First-principles data

compound; space group; system; method; result
DyMg4; No. 11; non-spin-polarized; DFT (PBE); "density 3.54 g/cm³; states at Fermi level 0.49 per eV per atom"
Ni2CuSn; Fm-3m; -; DFT (r2SCAN); "density 9.61 g/cm³; energy above competing phases 39 meV/atom; cohesive energy 4.21 eV/atom; states at Fermi level 0.51 per eV per atom"